formula, symmetry, case, method, remark, result
amorphous oxide of Ga and Zn in the atomic ratio 1:1, -, "O atom (bonded to 2 Ga and 1 Zn; 2.62 Å from the defect) at interstitial H (charge -1; as a hydroxyl; nearest metals Zn at 2.5 Å, Zn at 2.6 Å, Zn at 3.0 Å, Ga at 3.0 Å and Zn at 3.2 Å)", DFT (r2SCAN), such values missed their lab check; a learned potential made the glass; metals trap two of the electrons, quadrupole coupling C_Q of ¹⁷O 5.21 MHz; field-gradient asymmetry η 0.64
amorphous oxide of Ga and Zn in the atomic ratio 1:5, -, "O atom (bonded to 4 Zn; 3.17 Å from the defect) at an O vacancy (charge +2; the missing O was bonded to 4 Zn; nearest metals Zn at 2.3 Å, Zn at 2.4 Å, Zn at 2.6 Å, Zn at 3.3 Å and Zn at 3.4 Å)", LAK on r2SCAN geometries, "such values missed their lab check; a learned potential made the glass; the sign means little, as η is near 1", quadrupole coupling C_Q of ¹⁷O 2.81 MHz
"Si-substituted GaAlAs₂ (P-4m2, 3.12% of Ga atoms replaced, dopant density 3.4×10²⁰ cm⁻³)", -, "ordered alloy, periodic dopants in charge state q = 0, undoped lattice parameters from r2SCAN, w/o SOC", DFT (r2SCAN), not checked against measurements, "dopant scattering potential for electrons (rms matrix element times cell volume, between states 1.11 Å⁻¹ apart and 0.00 eV from the band edge) 130 eV Å³"
"GaEt3 adsorbed on fluorinated rutile SnO2(110), with 4.7 terminal F and 4.7 bridging F per nm²", -, molecularly adsorbed at 0.78 per nm², r2SCAN+rVV10, "not checked against measurements; the gap nearly closes, so it's sensitive to the cell and method; depends on the slab's thickness; at best metastable, as a reacted form is lower in r2SCAN+rVV10", adsorption energy (negative if bound) -1.60 eV
wurtzite GaN, -, "Be-for-Ga substitution paired with a vacancy on the Ga sublattice, spin-polarized, total moment 2 μB at charge state +2 and 1 μB at charge state +1", HISS, "the same atoms are lower as another defect; from an extrapolated curve; such barriers missed their lab check, and real ones can be far lower", classical capture barrier from the configuration-coordinate curves (electron capture at charge +2) 1.67 eV
Ge(100)(2×1) with two I atoms per dimer (one on each Ge), -, "etch step (*Ge)2(*GeI)GeI + HI(g) → (*Ge)(*GeI)GeI2 + *GeH (HI breaking the Ge-Ge back bond), simulation cell of 1.28 nm²", transition-state theory on rev-vdW-DF2//r2SCAN+rVV10, r2SCAN+rVV10 missed its lab check on barriers; a higher saddle may lie on the way; a lower path may exist, "log10 of the rate of crossing the barrier in s⁻¹ (from the gas at 1 Torr, per free site, 25 °C) -27.0; log10 of the rate of crossing the barrier in s⁻¹ (from the gas at 1 Torr, per free site, 250 °C) -14.1; log10 of the rate of crossing the barrier in s⁻¹ (from the gas at 1 Torr, per free site, 600 °C) -7.1; log10 of the rate constant of crossing the barrier in s⁻¹ (from the adsorbed state, 25 °C) -21.2; log10 of the rate constant of crossing the barrier in s⁻¹ (from the adsorbed state, 250 °C) -7.1"
amorphous In-Ga-Zn oxide (In:Ga:Zn = 1:1:2), -, "O atom (bonded to 2 In and 1 Ga; 2.42 Å from the defect) at interstitial H (charge -1; as a hydroxyl; nearest metals Zn at 2.4 Å, In at 2.6 Å, In at 2.7 Å, Ga at 2.9 Å and Zn at 2.9 Å)", DFT (r2SCAN), "such values missed their lab check; a learned potential made the glass; it may ionize in a larger cell; metals trap two of the electrons, and in HSE06 such forms are almost never as stable as charge +1; includes a lasting rearrangement of the glass", quadrupole coupling C_Q of ¹⁷O 4.32 MHz; field-gradient asymmetry η 0.69
P diffusion along the coincidence interface of Rh(111) with O-terminated α-quartz SiO2(0001), -, "matched at 13:4 surface cells, rotated by 13.9°, SiO2 strained by -1.5% and -1.5%", DFT (r2SCAN), this method missed its lab check; an idealized interface, migration barrier of the pair of substitutional P and a vacancy on Rh sites (along [-101]) 1.49 eV; migration barrier of the pair of substitutional P and a vacancy on Rh sites (along [1-21]) 1.49 eV
an O vacancy near the interface of SiO2 on relaxed Si0.25Ge0.75(001), -, "0.1 Å into the Si0.25Ge0.75 from interface 1, total charge +1, reaction: Si-H-Si → Si-Si + H on a nearby anion", HSE06 + transition-state theory with a kT/h prefactor, one path at one site in one model; the products have a lower arrangement; not checked against measurements, log10 of the zero-point-corrected reverse rate per second (at 125 °C) -0.8; log10 of the zero-point-corrected reverse rate per second (at 400 °C) 5.1
monoclinic (P21/c) HfO2 with Mg on 6.25% of the cation sites and Nb on 12.5% of the cation sites, -, "stress-free, one quasi-random Hf26Nb4Mg2O64 cell", DFT (PBEsol), not checked against measurements, energy relative to the polar Pca21 phase -72.5 meV per formula unit
amorphous oxide of Ga and Zn in the atomic ratio 5:1, -, "Ga atom (bonded to 5 O at 1.88 to 1.98 Å), pristine structure from quench run 3", LAK on r2SCAN geometries, such values missed their lab check; a learned potential made the glass, quadrupole coupling C_Q of ⁷¹Ga 24.7 MHz
pristine (100) face of MgO, -, "ordered monolayer of the phosphonic acid C10H6F17O3P (R-PO(OH)2 → RPO3H* + H*, R = 1H,1H,2H,2H-perfluorodecyl, H* on a surface anion), surface density 3.79 molecules per nm², 2 in each cell", rev-vdW-DF2, "protons moved, so the layer isn't quite the equation's product; the molecules pull a cation off the surface, and may etch it", number of gauche bonds in the tails 0 per cell; mean number of bonds to the surface 3.5 per molecule; mean bond length from the molecule's O to the surface's Mg 2.10 Å
hydroxylated monoclinic HfO₂(001) surface (7.6 bridging OH/nm²), -, "O atom (bonded to H and C; donating an H bond to O) of intact adsorbed acetylacetone (enol), at a coverage of 0.95/nm²", r2SCAN ΔSCF on r2SCAN+rVV10 geometries, "its lab check passed, but had no case like this; at best metastable, as a reacted form is lower", "core-level O 1s binding energy (from the vacuum level of the adsorbate-free surface, calibrated to one measured line) 538.02 eV; core-level O 1s binding-energy shift (relative to the substrate's own line) 2.71 eV; initial-state part of the O 1s shift (relative to the substrate's own line) 1.62 eV; final-state (screening) part of the O 1s shift (relative to the substrate's own line) 1.09 eV"
Si–Si bond oxidation in SiH(SiH₃)₂-SiH₃ (Si cluster model) by aqueous HO₂⁻, -, "stepwise oxidation, etchant concentration 1 mol/L, no extra explicit H2O", ωB97M-V/SMD//B3LYP-D4, "this method missed its lab check; with so few waters the separated reactants lie too high, so the etchant seems too reactive", "Gibbs energy of the reactant complex relative to the separated reactants (25 °C) 22.4 kJ/mol; Gibbs energy of the intermediate relative to the separated reactants (adduct, 25 °C) -8.1 kJ/mol; Gibbs energy of the second transition state relative to the separated reactants (Si-O forms, Si-Si breaks and O-O breaks, 25 °C) 19.6 kJ/mol; Gibbs energy of the product complex relative to the separated reactants (25 °C) -497.8 kJ/mol"
amorphous indium gallium zinc oxide with an atomic ratio of In:Ga:Zn = 10:1:1, -, "O atom (bonded to 4 In; 3.54 Å from the defect) at interstitial H (charge +1; as a hydroxyl; nearest metals Zn at 2.5 Å, In at 2.8 Å, In at 2.9 Å, In at 3.0 Å and In at 3.0 Å)", DFT (r2SCAN), such values missed their lab check; a learned potential made the glass; the structure isn't a minimum in HSE06; includes a lasting rearrangement of the glass, quadrupole coupling C_Q of ¹⁷O 0.59 MHz; field-gradient asymmetry η 0.29
amorphous indium gallium zinc oxide with an atomic ratio of In:Ga:Zn = 1:4:1, -, "Zn atom (bonded to 4 O; 3.38 Å from the defect) at an O vacancy holding two H (charge 0; as two H on metals; the missing O was bonded to 3 Ga and 1 Zn; nearest metals Ga at 1.7 Å, Ga at 2.0 Å, Ga at 2.4 Å, Zn at 2.7 Å and Ga at 3.5 Å)", DFT (r2SCAN), such values missed their lab check; a learned potential made the glass, quadrupole coupling C_Q of ⁶⁷Zn -24.1 MHz; field-gradient asymmetry η 0.70
TiSi₂O₆ in the amorphous state, -, "one CH4 molecule, at one cell's bottleneck, in a ring of 2 Ti, 5 Si and 7 O atoms, centred 1.8 Å from the nearest atom of the undisturbed glass, closest contact H to O 1.99 Å, at the transition state", r2SCAN+rVV10, a learned potential made the glass; bonds of the glass change; a lower path may be missing, harmonic wavenumber of the guest with the glass held still (7th highest mode) 1390 cm-1; harmonic wavenumber of the guest with the glass held still (8th highest mode) 1340 cm-1; harmonic wavenumber of the guest with the glass held still (9th highest mode) 1250 cm-1; harmonic wavenumber of the guest with the glass held still (10th highest mode) 600 cm-1; harmonic wavenumber of the guest with the glass held still (11th highest mode) 510 cm-1; harmonic wavenumber of the guest with the glass held still (12th highest mode) 370 cm-1
the aqueous cleavage of the Si-O bond of Si(OSiH3)F2-OSiH3 (a cluster model of SiO2) by water, -, "1 further explicit water, in pure water, associative path", LC-ωPBE-D3(BJ)/SMD//B3LYP-D4, this method missed its lab check, "Gibbs energy of the reactant complex relative to the separated reactants (25 °C) 24.4 kJ/mol; Gibbs energy of the first transition state relative to the separated reactants (Si-O forms, 25 °C) 40.0 kJ/mol; Gibbs energy of the first intermediate relative to the separated reactants (adduct, 25 °C) 34.6 kJ/mol; Gibbs energy of the second transition state relative to the separated reactants (2 H transfers, 25 °C) 71.4 kJ/mol; Gibbs energy of the second intermediate relative to the separated reactants (adduct, 25 °C) 45.3 kJ/mol; Gibbs energy of the third transition state relative to the separated reactants (Si-O breaks, 25 °C) 48.6 kJ/mol"
*CH₃CH₂OH → *CH₃CH₂O + *H over Pt(111), -, -, harmonic transition-state theory on r2SCAN+rVV10//rev-vdW-DF2, the same calculation in rev-vdW-DF2 missed its lab check on barriers, "log10 of the forward rate constant in s⁻¹ (200 °C) 4.8; log10 of the forward rate constant in s⁻¹ (300 °C) 6.2; log10 of the forward rate constant in s⁻¹ (400 °C) 7.1; log10 of the backward rate constant in s⁻¹ (300 °C, per site at unit coverages) 7.5; log10 of the reaction probability per collision from the gas (300 °C) -2.9"
lone Mn adatom at a square-microfaceted A step on Os(0001), -, -, transition-state theory on r2SCAN+rVV10, "this method missed its lab check on barriers; only a scale, as the barrier is under 3 kT", rate per path of hopping on the terrace (400 °C) 1.3e+11 s⁻¹
the reaction SiHCl3* → SiHCl2* + Cl* on Si-terminated NiSi2(111) precovered with 15.6 Si per nm², -, 1.15 nm² cell, optB88-vdW//rev-vdW-DF2, the same calculation in rev-vdW-DF2 missed its lab check on clean surfaces' barriers; the saddle is mainly another motion than the bond's breaking, "activation barrier from the adsorbed reactant 0.45 eV; energy of the transition state relative to the gas-phase reactant 0.00 eV; energy of the transition state less that on the clean surface, both relative to the gas 0.02 eV"
C diffusion along the Σ7 (21-30)[0001] symmetric tilt grain boundary in hcp Ru, -, -, DFT (PBEsol), the same calculation in r2SCAN missed its lab check, energy of the substitutional C above the most stable state of C there 0.80 eV; energy of the interstitial C above the most stable state of C there 0.00 eV
gaseous RuEt, -, name: ethylruthenium, binary-encounter-Bethe (BEB) theory on G0W0 levels//ωB97X-D3(BJ), "not checked against measurements; a species has a lower, rearranged form", "electron-impact ionization rate coefficient (Maxwellian electrons, kT = 2 eV) 1.5e-15 m³/s; electron-impact ionization rate coefficient (Maxwellian electrons, kT = 3 eV) 7.7e-15 m³/s; electron-impact ionization rate coefficient (Maxwellian electrons, kT = 5 eV) 3.4e-14 m³/s; electron-impact ionization rate coefficient (Maxwellian electrons, kT = 10 eV) 1.3e-13 m³/s"
α-cristobalite SiO2(101) with 4.9 OCH3 per nm², -, "Cl atom (in CH3AlCl; bonded to Al) of reacted AlMe2Cl (split into CH3AlCl (on O) and C2H6 (with CH3 from the slab, with no bond to the surface)), coverage 0.61 per nm²", PBEsol ΔSCF on r2SCAN+rVV10 geometries, not checked against measurements; other products may be lower, core-level Cl 2p3/2 binding-energy shift (relative to Cl bonded to Al in gaseous AlMe2Cl) -2.03 eV
Pca2₁ HfO₂ with Si on 6.25% and Sn on 6.25% of the cation sites, -, "stress-free, single Hf₂₈Si₂Sn₂O₆₄ special quasirandom structure, collective polarization reversal through the Pbcm intermediate with oxygen crossing the cation planes", DFT (LDA), not checked against measurements; the polar phase is strongly distorted, "switching barrier 169.8 meV per formula unit; energy of the reversed state relative to the start, with the dopants left in place -1.5 meV per formula unit; spontaneous polarization (half the charge switched along c) 84.8 μC/cm²"
Ta-decorated Σ9 (114)[11̄0] symmetric tilt grain boundary in bcc W, -, "solute in place of W, solute density per area 2.35 nm⁻²", r2SCAN + Landauer transport, this method missed its lab check on pure metals' clean boundaries; may not be converged, specific resistance added to the clean boundary's -0.060 fΩ m²; specific resistance 1.27 fΩ m²; mean electron reflection probability 52.4 %; Landauer conductance per area 0.4140 ×10¹⁵ S/m²
"Hf(NMe2)4 adsorbed on GaAs(110), with one OH on each top Ga and one H on each top As", -, "coverage 0.74 per nm², reacted: HfC8H26N4 (with H2 from the surface, on O)", r2SCAN+rVV10, "not checked against measurements; the surface is metastable, as it has a lower form; other products may be lower", reactive adsorption energy from the gas (negative if exothermic) -4.11 eV
a free-standing (001) film of 6 cation layers cut from monoclinic (P21/c) Hf0.5Zr0.5O2, -, "Hf and Zr in alternate planes, 2×1 cell, bare, doped with 2 Sm for Hf and 1 O vacancy per 53 Å² cell, dopants in the outermost cation layer at the face with the lower vacuum level before doping", PBEsol on r2SCAN+rVV10 geometries, the same calculation in r2SCAN+rVV10 missed its lab check; includes a rearrangement of a face with the dopants in the middle, segregation energy from the film's middle (negative if favorable) -0.834 eV per Sm
Re, "P6₃/mmc, No. 194", "vacancy-trapped fluorine, F coordinated by 3 Re", DFT (r2SCAN), -, shortest F-Re distance 2.14 Å; distance of F from the nearest ideal Re site (a vacated one) 0.93 Å
SiO2 on the polar faces of 4H-SiC (model 4), -, Si atom (bonded to 4 O at 1.61 to 1.64 Å; 4.2 Å from the defect's centre; 2.5 Å into the amorphous SiO2 from the interface at the Si face (0001) of 4H-SiC) at a regular C-C bond with added F (charge +1; 0.2 Å into the 4H-SiC from the interface at the Si face (0001) of 4H-SiC) in a stack, r2SCAN ΔSCF on HSE06 geometries, "atoms' shifts narrowly missed their lab check; one small model of the interface; the passivant doesn't stay bonded at the defect; a bond of the stack has broken; the named bond stays whole, and another breaks; the frozen core made Si's shifts 12% too large in test molecules; includes this model's interface dipole", core-level Si 2p binding-energy shift (relative to the mean line inside the 4H-SiC without the defect) 3.06 eV
hydroxylated anatase TiO₂(001) with 4.7×10¹⁴ cm⁻² terminal OH groups, -, "reaction OH* + H2S → SH* + H2O (surface group's replacement), A = 1.28 nm² per surface cell", RPBE//r2SCAN+rVV10, not checked against measurements, "activation barrier (from the adsorbed state) 1.27 eV; transition-state energy (relative to the separated reactants) 1.13 eV; reverse barrier (from the adsorbed products) 0.20 eV; overall barrier (largest rise from any state to a later one, desorption included) 1.27 eV"
amorphous indium gallium zinc oxide with an atomic ratio of In:Ga:Zn = 1:2:1, -, "O atom (bonded to 2 Ga and 2 Zn at 1.89 to 2.18 Å), pristine structure from quench run 8", r2SCAN with semicore states, such values missed their lab check; a learned potential made the glass, quadrupole coupling C_Q of ¹⁷O 2.82 MHz